Computed values

According to r2SCAN+U, ZrMoI2Br4 (C2/m) has a ΔE$_f$ of -1.1 eV/atom.
At the PBE level, CrIr$_3$ (Pm$\bar{3}$m) shows a ΔE$_f$ of -0.2 eV/atom.
According to PBE, La2CrO6 (I-42m) has a ΔE$_f$ of -2.8 eV/atom.
At the r2SCAN level, Pb$_3$WO$_6$ (C2) shows a ΔE$_f$ of -1.7 eV/atom.
At the r2SCAN level, MnPd3Al2 (P-3m1) shows a ΔE$_f$ of -0.8 eV/atom.
At the r2SCAN level, double perovskite Cs2TlAgCl6 shows a ΔE$_f$ of -1.5 eV/atom.
According to PBE, Sc$_2$Pt$_4$InAl (P4/mmm) has a ΔE$_f$ of -1.0 eV/atom.
At the r2SCAN+rVV10 level, Zr$_2$IBr$_5$ (Amm2) shows a ΔE$_f$ of -1.5 eV/atom.
At the r2SCAN+U level, Zn$_3$FeAlO$_6$ (R3m) shows a ΔE$_f$ of -2.0 eV/atom.
At the r2SCAN+D4 level, BiO2 (I41/a) shows a ΔE$_f$ of -1.1 eV/atom.
At the r2SCAN+U level, Mn2FeMoO6 (P1) shows a ΔE$_f$ of -1.9 eV/atom.
According to r2SCAN+U, LiMnF$_4$ (P1) has a ΔE$_f$ of -2.8 eV/atom.
At the PBE+U level, FeAuF4 (C2/m) shows a ΔE$_f$ of -2.0 eV/atom.
According to r2SCAN, thallium selenite (Cmc2$_1$) has a ΔE$_f$ of -0.9 eV/atom.
According to r2SCAN, SrNiGe (P6$_3$/mmc) has a ΔE$_f$ of -0.5 eV/atom.
At the r2SCAN+rVV10 level, YTiSi (P4/nmm) shows a ΔE$_f$ of -0.8 eV/atom.
At the PBEsol level, LiLuPtIn (F$\bar{4}$3m) shows a ΔE$_f$ of -0.8 eV/atom.
According to r2SCAN, KZnSb$_5$O$_{12}$ (C2/m) has a ΔE$_f$ of -1.5 eV/atom.
According to r2SCAN+U, Mn(AsF$_6$)F$_2$ (C2/m) has a ΔE$_f$ of -2.4 eV/atom.
At the r2SCAN level, FeCo$_7$Cu (R3) shows a ΔE$_f$ of 0.0 eV/atom.
According to r2SCAN, LiDyS2 (P63mc) has a ΔE$_f$ of -2.1 eV/atom.
At the PBE level, TlOCN (Ima2) shows a ΔE$_f$ of -0.5 eV/atom.
At the PBE level, lithium hydrogen selenide (R$\bar{3}$) shows a ΔE$_f$ of -0.6 eV/atom.
At the r2SCAN level, Bi$_2$MoO$_6$ (Cmce) shows a ΔE$_f$ of -1.7 eV/atom.
According to r2SCAN, ScOsO$_4$ (P2/c) has a ΔE$_f$ of -2.2 eV/atom.
According to r2SCAN+rVV10, LuBiO$_2$Cl$_2$ (P4mm) has a ΔE$_f$ of -2.5 eV/atom.
At the r2SCAN+U level, LiFeF$_4$ (P2/c) shows a ΔE$_f$ of -2.8 eV/atom.
According to PBE, Sc3FeAl3Si2 (P-62m) has a ΔE$_f$ of -0.7 eV/atom.
According to r2SCAN, RbAcHgTe$_3$ (Cmcm) has a ΔE$_f$ of -1.3 eV/atom.
At the r2SCAN level, iron tetraboride (Pnnm) shows a ΔE$_f$ of -0.1 eV/atom.
At the r2SCAN level, calcium metaborate (C2) (spin-restricted) shows a ΔE$_f$ of -2.9 eV/atom. As measured, CaB2O4 (Pbcn) has a formation enthalpy of -2031 kJ/mol (298 K).
At the PBE level, Br6K2W (Fm-3m, #225) shows a ΔE$_f$ of -1.0 eV/atom. Experimentally, Br6K2W (phase not stated) has a formation enthalpy of -1085 kJ/mol (single crystal, 298 K).